Simulation summary

Calculations on CaNi3Al2 in P6/mmm with optB88-vdW yield a density of states within about 0.4 eV of the Fermi level of 0.442 states/eV per atom. Calculations on the (11-20) CdS surface in R3m (slab thickness = 4.1 Å) with r²SCAN+D3(BJ)-ATM yield an ionization energy of 6.30 eV. When CdS (phase not stated) is measured, the ionisation energy is 7.26 eV (photothreshold). With HISS, we obtain for neutral O<sub>i</sub> in Pd<sub>4</sub>Sc<sub>5</sub>Si<sub>6</sub> in C2/m (supercell of 30 atoms) a density of states within about 0.4 eV of the Fermi level of 0.211 states/eV per atom. With r²SCAN+D3(BJ), we obtain for Sb<sub>Si</sub> in Cu<sub>2</sub>Se<sub>4</sub>SiZn in Pmn2<sub>1</sub> (1 in every 4 substituted) a theoretical widest gap near the Fermi level of 0.646 eV and a theoretical gap between filled and empty levels of 0.051 eV. In the lab, undoped Cu2Se4SiZn (wurtz-stannite, Pmn21) shows a band gap of 2.2 eV (indirect, E parallel to c, extrapolated to 0 K). Calculations on Mn<sub>Cr</sub> in CrMoNb<sub>6</sub> in I4/mmm (1 in every 4 substituted) with r²SCAN+rVV10 yield a density of states within about 0.4 eV of the Fermi level of 1.048 states/eV per atom. Calculations on PPt<sub>2</sub>Se<sub>15</sub>Sn<sub>4</sub>Ta<sub>2</sub> in Cm (pair in the close arrangement) with r²SCAN+rVV10 yield a density of states within about 0.4 eV of the Fermi level of 0.288 states/eV per atom. Calculations on Cd<sub>Zn</sub> in CoLa<sub>6</sub>Zn<sub>2</sub> in P-62m (1 in every 6 substituted) with HSEsol yield a density of states within about 0.4 eV of the Fermi level of 0.902 states/eV per atom. With HSE12, we obtain for ordered InSe<sub>0.5</sub>S<sub>0.5</sub> in Pmn2<sub>1</sub> a mean electron effective mass of 0.39 m_e.